Simulation summary

Within rev-vdW-DF2, SiH<sub>3</sub> on the Ni-terminated (100) surface of δ-Ni<sub>2</sub>Si (axes b < a < c) bearing 2.9 CH<sub>2</sub>CHCH<sub>2</sub> species per nm² (1.05 nm² cell) (remark: the layer rearranges into a higher form than its reference, and a lower one may exist) is found to have a minimum bond length from adsorbed-species silicon to surface nickel of 2.24 Å, a minimum bond length from adsorbed-species hydrogen to surface nickel of 1.63 Å and a longest silicon-hydrogen bond length in the adsorbate of 1.67 Å.

Within rev-vdW-DF2, SiCH3 adsorbed on Ni/Si-terminated NiSi(010) (axes b < a < c) is found to have a minimum bond length from adsorbed-species silicon to surface nickel of 2.30 Å, a minimum Si-Si bond length between adsorbate and surface of 2.40 Å, a C–H bond distance in the adsorbate of 1.10 Å and a C–Si bond distance in the adsorbate of 1.89 Å.